Computed values

[LAK ΔSCF on r2SCAN geometries] amorphous In-Ga-Zn oxide (In:Ga:Zn = 3:1:1), In atom (neighbours O at 2.05, 2.12, 2.14, 2.17, 2.23 and 2.63 Å; nearest metal In at 3.13 Å; 2.89 Å from the defect) at interstitial H (charge +1; as a hydroxyl; nearest metals In at 2.3 Å, In at 2.6 Å, In at 2.7 Å, In at 2.9 Å and In at 3.3 Å) (remark: not checked against measurements; a learned potential made the glass; includes a lasting rearrangement of the glass; without the cell's charged background, about 0.2 eV higher per unit of positive charge): In 3d core-level binding energy shift relative to the In average in the defect-free film = -0.40 eV
[r2SCAN ΔSCF on r2SCAN+rVV10 geometries] uncovered (111) face of copper, Si atom (bonded to 2 F, and to 3 Cu of the surface) of intact adsorbed SiF2, surface coverage 1.14 nm⁻² (remark: its lab check passed, but had no case like this): BE(Si 2p3/2) relative to the Fermi edge with single-line experimental calibration = 100.87 eV
[binary-encounter-Bethe (BEB) theory on G0W0 levels//ωB97X-D3(BJ)] gaseous SiF3Cl, name: chlorotrifluorosilane (remark: not checked against measurements): total EI cross section (200 eV) = 7.30 Å², total EI cross section (500 eV) = 4.64 Å², total EI cross section (1000 eV) = 2.91 Å²
[PBEsol (partly with r2SCAN force constants) + T-matrix and Boltzmann transport] rutile tin dioxide, Al dopant on a Sn site, defect conc. 1E20/cm³, zero charge, 1 unpaired e⁻, directional avg. (remark: the same calculation in r2SCAN missed its lab check; leaves out scattering by the defect's spin or reorientation; sensitive to a small gap between the defect's levels): lattice contribution to thermal conductivity at 300 K including boundary scattering with Lb = 20 nm = 8.69 W m⁻¹ K⁻¹, lattice contribution to thermal conductivity at 300 K including boundary scattering with Lb = 100 nm = 14.6 W m⁻¹ K⁻¹, lattice contribution to thermal conductivity at 300 K including boundary scattering with Lb = 1000 nm = 21.5 W m⁻¹ K⁻¹